Calculations on PbZnSSe (Cm) with DFT-PBEsol yield an electron effective mass m* of 0.22 m_0.

Calculations on La₂AlSi (Amm2) (under biaxial strain of -3% in the (010) plane) with optB88-vdW yield a density of states within about 0.2 eV of the Fermi energy of 0.732 states/eV per atom, a strain energy per atom of 16.04 meV per atom and a mean biaxial stress (tension positive) of -3.222 GPa.

Calculations on SnIBr2 (C2/m) (-3% biaxial strain in the (001) plane) with r2SCANh yield a theoretical smallest valence-to-conduction band gap at the same k-point of 3.107 eV.

With HSE06+D3, we obtain for C18H10Cl2O2Se2 (P-1) (remark: doubtful) an electron effective mass m* of 5.23 m_0.

Calculations on L12 TiPd₃ (Pm3̄m) (under biaxial strain of -2.4% in the (111) plane) with MEAM (force field) yield a lowest ω_opt(Γ) (< 0 if imaginary) of 133.5 1/cm.

With HSE06+D3, we obtain for F (Fmmm) (external pressure of 2 GPa) a theoretical energy band gap of 5.63 eV.

Calculations on Na2BeGeP2 (P3m1) with hybrid DFT (HSE06) yield an E_f of -0.41 eV/atom.

Calculations on Rh3Pd2 (R-3m) with SevenNet-l3i5 (machine-learned potential) yield an isotropic shear modulus μ (Hill approximation) of 71.72 GPa, a modulus of elasticity (Hill average) of 192.7 GPa, a C11 of 339.6 GPa, a C12 of 161.1 GPa, a C13 of 128.9 GPa and a C33 of 329.9 GPa.